ordered In0.875Al0.125P (F-43m, cubic) | r2SCAN+rVV10 | ΔHf: -0.4 eV atom⁻¹
Ba3Cu4P2 (P-3m1, trigonal) | vdW-DF-cx | ΔHf: -0.5 eV atom⁻¹
CuTcO4 (P-1, triclinic) | r²SCAN | magnetic moment: 0.0 Bohr magnetons per atom
hexagonal close-packed Ir | GGA-PBEsol | magnetic moment: 0.0 Bohr magnetons per atom